We ran r2SCAN on r2SCAN+rVV10 geometries on a C atom (in a molecule with no bond to the surface; bonded to 2 C and N) of intact adsorbed aniline on α-cristobalite SiO2(101) with 4.9 single silanols per nm² (coverage 0.61 per nm²) and found that its net Bader charge of the carbon atom in the ground state is 0.27 e, its QTAIM charge of C in the presence of the core hole, including the hole's charge is -0.85 e and its increase in the adsorbate's Bader electron population with the core hole (an overestimate of the charge transfer) is 0.07.